DFT results

Crystal & Case & Method & Remark & Result \\
\hline
a-SiO2 with 4.1 OH/nm² & etch step (*O)SiF3 + CF2(g) → SiF3-CF2-*O (CF2 inserting into the Si-O back bond; once the site has reacted with 2 HF), one Si at the site coordinated before the step to F at 1.56, 1.57 and 1.57 Å and O at 1.60 Å, 1.45 nm² simulation cell & transition-state theory on ωB97M-V//r2SCAN+rVV10 with a CCSD(T) cluster correction & r2SCAN+rVV10 missed its lab check on barriers; one patch of a glass that a learned potential made; one site of one small amorphous model; the surface is metastable, as it has a lower form & log10 of the gas-surface reaction rate per open site in s⁻¹ at 1 Torr and 25 °C, gas phase as the initial state -10.8; log10 of the gas-surface reaction rate per open site in s⁻¹ at 1 Torr and 250 °C, gas phase as the initial state -5.9; log10 of the gas-surface reaction rate per open site in s⁻¹ at 1 Torr and 600 °C, gas phase as the initial state -3.1; log10 of the surface reaction rate constant in s⁻¹ at 25 °C, from the adsorbed state -6.0; log10 of the surface reaction rate constant in s⁻¹ at 250 °C, from the adsorbed state 1.1; log10 of the surface reaction rate constant in s⁻¹ at 600 °C, from the adsorbed state 4.9 \\
pristine amorphous InGaZnO4 & reaction H2 → H* + H* (dissociative adsorption), 1.16 nm² supercell & transition-state theory on HSE06-D3(BJ)//r2SCAN+rVV10 & r2SCAN+rVV10 missed its lab check on barriers; one patch of a glass that a learned potential made & common logarithm of the reaction rate in s⁻¹ per open site under 1 Torr of reactant gas at 100 °C 3.3; common logarithm of the reaction rate in s⁻¹ per open site under 1 Torr of reactant gas at 200 °C 3.4; common logarithm of the reaction rate in s⁻¹ per open site under 1 Torr of reactant gas at 300 °C 3.4; common logarithm of the reaction rate in s⁻¹ per open site under 1 Torr of reactant gas at 400 °C 3.4; base-10 logarithm of the forward reaction rate constant (s⁻¹) from the adsorbed complex at 100 °C 9.0; base-10 logarithm of the forward reaction rate constant (s⁻¹) from the adsorbed complex at 200 °C 9.6 \\
β-Si3N4(0001) with a mixed termination of 6.0 NH2 nm⁻² and 6.0 NH nm⁻² & etch step (*N)2(*NH)Si(OH) + HF(g) → (*N)2SiF(OH)···*NH2 (HF adding across the Si-N back bond (to *NH)), 1.50 nm² surface cell & transition-state theory on RPBE//r2SCAN+rVV10 & r2SCAN+rVV10 missed its lab check on barriers; a higher saddle may lie on the way & log10 of the elementary-step rate per free surface site in s⁻¹ from the gas at p = 1 Torr and T = 25 °C -19.2; log10 of the elementary-step rate per free surface site in s⁻¹ from the gas at p = 1 Torr and T = 250 °C -9.9; log10 of the elementary-step rate per free surface site in s⁻¹ from the gas at p = 1 Torr and T = 600 °C -5.0; log10 k (k in s⁻¹, reaction from the adsorbed state, 25 °C) -16.3; log10 k (k in s⁻¹, reaction from the adsorbed state, 250 °C) -4.1; log10 k (k in s⁻¹, reaction from the adsorbed state, 600 °C) 2.4 \\
Cl/Si(001)-(2×1) surface & reaction BH3(g) + Cl* → BH2* + HCl(g) (exchange with a surface group; the two bonds swap partners) at a surface Si atom, 2.36 nm² supercell & transition-state theory on rev-vdW-DF2//r2SCAN+rVV10 & not checked against measurements & common logarithm of the reaction rate in s⁻¹ per open site under 1 Torr of reactant gas at 400 °C -7.7; common logarithm of the reaction rate in s⁻¹ per open site under 1 Torr of reactant gas at 600 °C -5.3; common logarithm of the reaction rate in s⁻¹ per open site under 1 Torr of reactant gas at 800 °C -3.7; common logarithm of the reaction rate in s⁻¹ per open site under 1 Torr of reactant gas at 1000 °C -2.5 \\